First-principles data

HSE06 predicts that SrMgO₄ (strontium magnesium oxide) (C2) (+0.5% biaxial strain in the (100) plane) has a strong-absorption onset (α = 10 μm⁻¹) of 5.641 eV, a reflectance (589 nm) of 6.602 %, a RI at 589 nm of 1.692, an extinction coefficient k at 589 nm of 0.000, a RI at 193 nm of 1.938 and an extinction coefficient k at 193 nm of 0.213.
r2SCAN+rVV10 gives Sc2CdGeO5 (P3m1) a strong-absorption onset (α = 10 μm⁻¹) of 2.523 eV, a reflectance (589 nm) of 21.06 %, a RI at 589 nm of 2.696, an extinction coefficient k at 589 nm of 0.000, a RI at 193 nm of 2.305 and an extinction coefficient k at 193 nm of 1.305.
r2SCAN+rVV10 predicts that 2H-WTe2 (P63/mmc) (+0.75% uniaxial strain along [11-20]) (remark: doubtful) has a strong-absorption onset (α = 10 μm⁻¹) of 1.455 eV.
HLE16 gives Ba₂Pb₄TiO₈ (barium lead titanium oxide) (I4/mmm) a strong-absorption onset (α = 10 μm⁻¹) of 2.601 eV, a reflectance (589 nm) of 21.93 %, a RI at 589 nm of 2.760, an extinction coefficient k at 589 nm of 0.065, a RI at 193 nm of 1.553 and an extinction coefficient k at 193 nm of 1.371.